Computed values

Calculations on the added Co atom (originally bonded to 3 Co) carrying 2 acac on Co(0001) surface with an adatom (1.31 nm² cell) with r2SCAN+rVV10 (remark: a state may be metastable; crowded by its periodic images) yield a Bader charge of the Co atom of 0.98 e, a net Bader charge of all ligands of -2.70 e, an outward displacement of the Co atom of 0.18 angstrom, a minimum Co-surface bond length of 2.32 angstrom and a remaining back-bond count of the Co atom to the surface of 4. Calculations on a top Co atom (originally bonded to 5 Cl) carrying 1 py (py = pyridine) on CoCl<sub>2</sub> surface with (10-14) orientation (1.49 nm² cell) with r2SCAN+rVV10 yield a Bader charge of the Co atom of 1.25 e, a net Bader charge of all ligands of 0.11 e, an outward displacement of the Co atom of 0.34 angstrom, a minimum Co-surface bond length of 2.38 angstrom and a remaining back-bond count of the Co atom to the surface of 5. Calculations on Co<sub>Al</sub> in alpha-AlF<sub>3</sub> with r2SCAN (remark: this charge state isn't settled) yield a cobalt Bader net charge at a total defect charge of +2 of 2.09 e and a cobalt Bader net charge at a total defect charge of +1 of 2.04 e. Calculations on Co<sub>C</sub> in cubic diamond (C) with r2SCAN (remark: this charge state isn't settled) yield a cobalt Bader net charge at a total defect charge of -1 of 0.68 e.